ScPtZn (space group #63), r2SCAN-relaxed structure, a < c < b | HSE06 + Boltzmann transport with a constant mean free path (remark: not checked against measurements) | orbital MR (B ⊥ I, Bλ = 100 T nm, three-axis average): 1.2 % | orbital MR (B ⊥ I, Bλ = 1000 T nm, three-axis average): 33 % | orbital magnetoresistance with field parallel to current (average of three axes, B times mean free path = 100 T nm): 0.69 % | orbital magnetoresistance with field parallel to current (average of three axes, B times mean free path = 1000 T nm): 18 %
LaRu4P12 (space group #204), r²SCAN geometry | PBEsol + Boltzmann transport with a constant mean free path (remark: not checked against measurements) | orbital MR (B ⊥ I, Bλ = 100 T nm, three-axis average): 1.0 % | orbital MR (B ⊥ I, Bλ = 1000 T nm, three-axis average): 32 % | orbital magnetoresistance with field parallel to current (average of three axes, B times mean free path = 100 T nm): 0.45 % | orbital magnetoresistance with field parallel to current (average of three axes, B times mean free path = 1000 T nm): 14 %
ZrCuSn (space group #62), after r2SCAN structural relaxation, unit cell with b < a < c | PBEsol + Boltzmann transport with a constant mean free path (remark: not checked against measurements) | orbital MR (B ⊥ I, Bλ = 100 T nm, three-axis average): 1.5 % | orbital MR (B ⊥ I, Bλ = 1000 T nm, three-axis average): 40 % | orbital magnetoresistance with field parallel to current (average of three axes, B times mean free path = 100 T nm): 0.83 % | orbital magnetoresistance with field parallel to current (average of three axes, B times mean free path = 1000 T nm): 22 %
Pd5CdAs (space group #123), r²SCAN geometry | r²SCAN + spin-orbit coupling + Boltzmann transport with a constant mean free path (remark: not checked against measurements) | orbital MR (B ⊥ I, Bλ = 100 T nm, three-axis average): 1.5 % | orbital MR (B ⊥ I, Bλ = 1000 T nm, three-axis average): 40 % | orbital magnetoresistance with field parallel to current (average of three axes, B times mean free path = 100 T nm): 0.52 % | orbital magnetoresistance with field parallel to current (average of three axes, B times mean free path = 1000 T nm): 12 %
1H-CaAlSi, r²SCAN geometry | PBEsol + Boltzmann transport with a constant mean free path (remark: not checked against measurements) | orbital MR (B ⊥ I, Bλ = 100 T nm, three-axis average): 0.48 % | orbital MR (B ⊥ I, Bλ = 1000 T nm, three-axis average): 20 % | orbital magnetoresistance with field parallel to current (average of three axes, B times mean free path = 100 T nm): 0.27 % | orbital magnetoresistance with field parallel to current (average of three axes, B times mean free path = 1000 T nm): 13 %
Y4RuCd (space group F-43m), r2SCAN structure | LAK + Boltzmann transport with a constant mean free path (remark: not checked against measurements) | orbital MR (B ⊥ I, Bλ = 100 T nm, three-axis average): 7.4 % | orbital MR (B ⊥ I, Bλ = 1000 T nm, three-axis average): 180 % | orbital magnetoresistance with field parallel to current (average of three axes, B times mean free path = 100 T nm): 3.1 % | orbital magnetoresistance with field parallel to current (average of three axes, B times mean free path = 1000 T nm): 27 %
YPdTl (space group P-62m), r2SCAN structure | PBEsol + Boltzmann transport with a constant mean free path (remark: not checked against measurements) | orbital MR (B ⊥ I, Bλ = 100 T nm, three-axis average): 3.3 % | orbital MR (B ⊥ I, Bλ = 1000 T nm, three-axis average): 67 % | orbital magnetoresistance with field parallel to current (average of three axes, B times mean free path = 100 T nm): 1.3 % | orbital magnetoresistance with field parallel to current (average of three axes, B times mean free path = 1000 T nm): 20 %
LuAl (space group #57), at the r2SCAN equilibrium geometry, lattice constants ordered c < a < b | LAK + Boltzmann transport with a constant mean free path (remark: not checked against measurements) | orbital MR (B ⊥ I, Bλ = 100 T nm, three-axis average): 4.2 % | orbital MR (B ⊥ I, Bλ = 1000 T nm, three-axis average): 95 % | orbital magnetoresistance with field parallel to current (average of three axes, B times mean free path = 100 T nm): 1.7 % | orbital magnetoresistance with field parallel to current (average of three axes, B times mean free path = 1000 T nm): 20 %
LuCd3 (space group Cmcm), r2SCAN structure, axes c < a < b | r²SCAN + Boltzmann transport with a constant mean free path (remark: not checked against measurements) | orbital MR (B ⊥ I, Bλ = 100 T nm, three-axis average): 2.4 % | orbital MR (B ⊥ I, Bλ = 1000 T nm, three-axis average): 51 % | orbital magnetoresistance with field parallel to current (average of three axes, B times mean free path = 100 T nm): 0.95 % | orbital magnetoresistance with field parallel to current (average of three axes, B times mean free path = 1000 T nm): 16 %
ZrTe3 (space group #11), after r2SCAN structural relaxation, unit cell with b < a < c | r²SCAN + Boltzmann transport with a constant mean free path (remark: not checked against measurements; without dispersion, so weakly bound layers or chains may lie too far apart) | orbital MR (B ⊥ I, Bλ = 100 T nm, three-axis average): 2.5 % | orbital MR (B ⊥ I, Bλ = 1000 T nm, three-axis average): 52 % | orbital magnetoresistance with field parallel to current (average of three axes, B times mean free path = 100 T nm): 1.1 % | orbital magnetoresistance with field parallel to current (average of three axes, B times mean free path = 1000 T nm): 13 %
CaNi2As2 (space group #139), r²SCAN geometry | r²SCAN + Boltzmann transport with a constant mean free path (remark: not checked against measurements) | orbital MR (B ⊥ I, Bλ = 100 T nm, three-axis average): 0.76 % | orbital MR (B ⊥ I, Bλ = 1000 T nm, three-axis average): 22 % | orbital magnetoresistance with field parallel to current (average of three axes, B times mean free path = 100 T nm): 0.19 % | orbital magnetoresistance with field parallel to current (average of three axes, B times mean free path = 1000 T nm): 6.7 %
Rh2B (space group #62), after r2SCAN structural relaxation, unit cell with b < a < c | HSE06 + Boltzmann transport with a constant mean free path (remark: not checked against measurements) | orbital MR (B ⊥ I, Bλ = 100 T nm, three-axis average): 2.2 % | orbital MR (B ⊥ I, Bλ = 1000 T nm, three-axis average): 47 % | orbital magnetoresistance with field parallel to current (average of three axes, B times mean free path = 100 T nm): 0.85 % | orbital magnetoresistance with field parallel to current (average of three axes, B times mean free path = 1000 T nm): 14 %
YNiAl2 (space group #63), r2SCAN-relaxed structure, a < c < b | r²SCAN + Boltzmann transport with a constant mean free path (remark: not checked against measurements) | orbital MR (B ⊥ I, Bλ = 100 T nm, three-axis average): 0.83 % | orbital MR (B ⊥ I, Bλ = 1000 T nm, three-axis average): 22 % | orbital magnetoresistance with field parallel to current (average of three axes, B times mean free path = 100 T nm): 0.26 % | orbital magnetoresistance with field parallel to current (average of three axes, B times mean free path = 1000 T nm): 6.9 %
LuOsB2 (space group #62), after r2SCAN structural relaxation, unit cell with b < a < c | r²SCAN + Boltzmann transport with a constant mean free path (remark: not checked against measurements) | orbital MR (B ⊥ I, Bλ = 100 T nm, three-axis average): 2.0 % | orbital MR (B ⊥ I, Bλ = 1000 T nm, three-axis average): 56 % | orbital magnetoresistance with field parallel to current (average of three axes, B times mean free path = 100 T nm): 1.1 % | orbital magnetoresistance with field parallel to current (average of three axes, B times mean free path = 1000 T nm): 18 %
SrNi2P2 (space group #139), r²SCAN geometry | LAK + Boltzmann transport with a constant mean free path (remark: not checked against measurements) | orbital MR (B ⊥ I, Bλ = 100 T nm, three-axis average): 0.95 % | orbital MR (B ⊥ I, Bλ = 1000 T nm, three-axis average): 32 % | orbital magnetoresistance with field parallel to current (average of three axes, B times mean free path = 100 T nm): 0.22 % | orbital magnetoresistance with field parallel to current (average of three axes, B times mean free path = 1000 T nm): 8.0 %
Hf5ZnSb3 (space group #193), r²SCAN geometry | r²SCAN + spin-orbit coupling + Boltzmann transport with a constant mean free path (remark: not checked against measurements) | orbital MR (B ⊥ I, Bλ = 100 T nm, three-axis average): 3.1 % | orbital MR (B ⊥ I, Bλ = 1000 T nm, three-axis average): 53 % | orbital magnetoresistance with field parallel to current (average of three axes, B times mean free path = 100 T nm): 1.2 % | orbital magnetoresistance with field parallel to current (average of three axes, B times mean free path = 1000 T nm): 16 %